First-principles data

| Compound | System | Method | Remark | Result |
|---|---|---|---|---|
| C vacancy near the SiO2/4H-SiC interface, with SiO2 on both polar faces | 6.4 Å deep in 4H-SiC from interface 1, SiO2 on the (0001) Si face, 4-fold Si-coordinated site | HSE06 hybrid DFT | one site in one model | total spin magnetic moment (q = -1) 1 μB; d_min(Si–Si) across the vacancy, q = -1 2.54 Å; maximum Hirshfeld spin moment on a single atom (Si), charge state -1 0.21 μB |
| bare Mo(110) | reaction C4H4N* + H2 → pyrrole + H* at a full inhibitor layer of pyrrole (bound by pyrrole → C4H4N* + ½ H2; 4.6 per nm²), 1.54 nm² cell | rev-vdW-DF2//r2SCAN+rVV10 | r2SCAN+rVV10 missed its lab check on layers' densities and losses | adsorbed-product state energy with respect to the isolated reactants -0.30 eV; reaction energy including product desorption, relative to the separated reactants 0.26 eV; by-product desorption energy 0.56 eV |